First-principles data

At the r²SCAN+rVV10 level, the reaction H(g) + SiH2Cl* → SiH2* + HCl(g) (abstraction by a radical) at a surface C atom at a step's edge on 4H-SiC(0001) with single-bilayer steps and hydrogen passivation everywhere but the reaction site (a neighbouring C bears H, 2.62 nm² cell) (remark: not checked against measurements) shows a pre-reaction adsorption energy, negative when bound of -0.20 eV, an E(separated products) − E(separated reactants) of -0.03 eV, an energy change from separated reactants to products still adsorbed on the surface of -0.10 eV and a desorption energy of the gaseous product of 0.08 eV.

At the rev-vdW-DF2//r²SCAN+rVV10 level, the reaction O-SnBr3* + H2O → O-SnBr2(OH)* + HBr (co-reactant's ligand exchange; following O-H* + SnBr4 → O-SnBr3* + HBr; the grafted Sn is bonded to one O of the surface) on (101) face of α-cristobalite (SiO2) bearing 4.9 single silanols (≡Si–OH) per square nanometre (1.63 nm² cell) (remark: not checked against measurements) shows a reactant E_ad (negative for exothermic adsorption) of -0.86 eV, a net energy change from isolated reactants to isolated products of 0.55 eV, a relative energy of the adsorbed product state before desorption (separated reactants = 0) of 0.10 eV and a desorption energy of the gas-phase product of 0.45 eV.

At the RPBE//r²SCAN+rVV10 level, the etch step CF4(g) → CF3 (near the surface, with no covalent bond to it) + F (on 3 Co) (CF4 breaking its C-F bond) on Co(0001) at zero adsorbate coverage (0.84 nm² cell) (remark: not checked against measurements) shows a binding energy of the reactant on the surface before reaction (negative if bound) of 0.15 eV and a reaction energy from the separated reactants to the product of 1.52 eV.

According to rev-vdW-DF2//r²SCAN+rVV10, the etch step PF3(g) → F (on 1 Ge) + PF2 (on 1 Ge) (PF3 breaking its P-F bond) on bare Ge(111), with adatoms and rest atoms (2×2) (1.66 nm² cell) (remark: not checked against measurements) has an initial-state adsorption energy E_ad (negative for binding) of -0.29 eV and a reaction energy from separated reactants to product of 0.01 eV.

At the rev-vdW-DF2//r²SCAN+rVV10 level, the etch step *NH + HF(g) → F (on 1 Al) + *NH-H (HF splitting its H-F bond) on AlN(10-10), with one OH on each top Al and one H on each top N (0.93 nm² cell) (remark: not checked against measurements; the surface is metastable, as it has a lower form) shows a binding energy of the reactant on the surface before reaction (negative if bound) of -0.72 eV and a reaction energy from the separated reactants to the product of 0.95 eV.

At the RPBE//r²SCAN+rVV10 level, the etch step (*GeH)(*Si)2Si(OH) + H2O(g) → (*Si)2Si(OH)2 + *GeH2 (H2O breaking the Si-Ge dimer bond) on Si0.5Ge0.5(100) with mixed Si-OH/Ge-H dimer termination, on alternate sides of the row (at a site where one Si atom starts bonded to O at 1.66, Si at 2.35, Si at 2.37, Ge at 2.47 Å, 1.22 nm² cell) (remark: not checked against measurements; one random arrangement of the alloy) shows a binding energy of the reactant on the surface before reaction (negative if bound) of -0.18 eV and a reaction energy from the separated reactants to the product of -0.34 eV.

At the ωB97M-V//r²SCAN+rVV10 level, the reaction MoF6 → MoF5* + F* (dissociative adsorption) on clean monoclinic HfO2(-111) (1.31 nm² cell) (remark: not checked against measurements) shows a pre-reaction adsorption energy, negative when bound of -2.76 eV.

At the HSE06-D3(BJ)//r²SCAN+rVV10 with a ωB97M-V cluster correction level, the reaction N-SiH(NMe2)2* + NH2 → N-SiH(NH2)(NMe2)* + NMe2 (ligand's substitution by a radical; following N-H* + SiH(NMe2)3 → N-SiH(NMe2)2* + HNMe2; the grafted Si is bonded to one NH of the surface) on β-Si3N4(0001) with 6.0 NH2 and 6.0 NH per nm² (1.50 nm² cell) (remark: not checked against measurements; an electron probably moves on adsorption; the surface has already gained unpaired spins) shows a pre-reaction adsorption energy, negative when bound of -0.31 eV.

According to rev-vdW-DF2//r²SCAN+rVV10, the etch step *AsH + HCl(g) → Cl (on 1 In) + *AsH-H (HCl splitting its H-Cl bond; once the site has reacted with 1 HCl) on bare In0.5Ga0.5As(110) (1.46 nm² cell) (remark: not checked against measurements; the alloy is an ordered stand-in) has an initial-state adsorption energy E_ad (negative for binding) of -0.70 eV and a reaction energy from separated reactants to product of -0.39 eV.

According to r²SCAN+rVV10, the etch step (*Si)2(*SiH)Si• + CCl4(g) → (*Si)2(*SiH)SiCl + CCl3(g) (the dangling bond taking Cl from CCl4) on Si(100)-(2×1), with one H on each dimer atom (1.18 nm² cell) (remark: not checked against measurements) has an initial-state adsorption energy E_ad (negative for binding) of -0.36 eV, a net energy change from isolated reactants to isolated products of -1.45 eV, a relative energy of the adsorbed product state (separated reactants = 0) of -1.67 eV and a desorption energy of the gas-phase product of 0.21 eV.

According to rev-vdW-DF2//r²SCAN+rVV10, the ligand transfer F* + Al(CH3)3 → CH3* + AlF(CH3)2, which hands CH3 to a top In atom (originally bonded to 3 O and 3 F) on In2O3(111) (bixbyite, Ia-3, fluorinated surface, 3.4 F/nm²) (1.78 nm² cell) (remark: not checked against measurements; the reagent may bind far more strongly at the surface's O) has a binding energy of the reactant on the surface before reaction (negative if bound) of -1.34 eV.

According to r²SCAN+rVV10, the reaction O-AlEt2* + H2O → O-AlEt(OH)* + C2H6 (co-reactant's ligand exchange; following O-H* + AlEt3 → O-AlEt2* + C2H6; the grafted Al is bonded to one O and one OH of the surface) on hexagonal La2O3(0001) hydroxylated to 10.0 OH/nm² (1.20 nm² cell) (remark: not checked against measurements) has a pre-reaction adsorption energy, negative when bound of -0.81 eV, an E(separated products) − E(separated reactants) of -1.38 eV, a reaction energy from separated reactants to separated products, best site found of -2.02 eV, an energy change from separated reactants to products still adsorbed on the surface of -1.75 eV and a desorption energy of the gaseous product of 0.37 eV.

At the rev-vdW-DF2//r²SCAN+rVV10 level, the reaction H2O(g) + H* → OH* + H2(g) (exchange with a surface group; the molecule's H atom bonds to the surface group's H atom, and the rest of the molecule stays on the surface) at a surface In atom on otherwise adsorbate-free InN(11-20) surface (1.40 nm² cell) (remark: not checked against measurements) shows a pre-reaction adsorption energy, negative when bound of -1.37 eV, an E(separated products) − E(separated reactants) of -0.02 eV, an energy change from separated reactants to products still adsorbed on the surface of -0.10 eV and a desorption energy of the gaseous product of 0.08 eV.

At the r²SCAN+rVV10 level, the ligand transfer O* + COCl2 → O-COCl* + Cl*, which hands Cl to a top Ti atom (originally bonded to 5 O) on clean (110) facet of rutile-structured TiO2 (1.15 nm² cell) (remark: not checked against measurements; sensitive to the slab's thickness) shows a binding energy of the reactant on the surface before reaction (negative if bound) of -0.89 eV and a reaction energy from the separated reactants to the product of -2.36 eV.

According to HSE06-D3(BJ)//r²SCAN+rVV10, the etch step (*NH)2(*O)Si(OH) + HF(g) → (*NH)2SiF(OH) + *OH (HF breaking the Si-O back bond) on amorphous Si2N2O with 1.7 NH2, 3.4 OH and 3.4 NH per nm² (at the Si that starts bonded to O at 1.62, O at 1.66, N at 1.70 and N at 1.73 Å, whose 1.66 Å bond breaks, 1.18 nm² cell) (remark: not checked against measurements; one patch of a glass that a learned potential made; one site of one small amorphous model; the surface is metastable, as it has a lower form) has an initial-state adsorption energy E_ad (negative for binding) of -0.85 eV.

According to rev-vdW-DF2//r²SCAN+rVV10, the ligand transfer F* + SiCl4 → Cl* + SiFCl3, which hands Cl to a top Al atom (originally bonded to 3 O and 3 F; already with 2 Cl in place of as many F) on fluorinated α-Al2O3(0001), θ(F) = 15.3 nm⁻² (1.37 nm² cell) (remark: not checked against measurements) has a binding energy of the reactant on the surface before reaction (negative if bound) of -0.31 eV.

At the RPBE//r²SCAN+rVV10 level, the ligand transfer F* + AlCl(CH3)2 → Cl* + AlF(CH3)2, which hands Cl to a top Ga atom (originally bonded to 3 F and 2 O) on fluorinated β-Ga2O3(010), θ(F) = 11.6 nm⁻² (1.37 nm² cell) (remark: not checked against measurements; the surface is metastable, as it has a lower form) shows a binding energy of the reactant on the surface before reaction (negative if bound) of -0.75 eV and a reaction energy with products still adsorbed, relative to the separated reactants of -0.77 eV.

At the HSE06-D3(BJ)//r²SCAN+rVV10 level, the etch step SF6(g) → F (on 2 Zr) + SF5 (on 1 O and 1 Zr) (SF6 breaking its S-F bond) on clean monoclinic ZrO2(001) surface (1.07 nm² cell) (remark: not checked against measurements; the surface is metastable, as it has a lower form) shows a binding energy of the reactant on the surface before reaction (negative if bound) of -0.35 eV and a reaction energy from the separated reactants to the product of -3.15 eV.